Simulation summary

At the GGA-PBEsol level, Mg4TeSeS2 in Cm shows an enthalpy of formation of -1.19 eV atom⁻¹. According to GGA-PBE, In₃ScAl₂N₆ in P31m, #157 (-0.8% uniaxial strain along [11-20]) has a calculated lowest direct bandgap of 1.218 eV. According to HSE, W2S3Se in P21/m has a calculated lowest direct bandgap of 1.876 eV. According to LDA, In₃PAsSb in P3m1, #156 (+4.5% shear strain between [1-100] and [0001]) has an E_strain of 3.999 meV atom⁻¹ and a τ_shear of 0.989 GPa.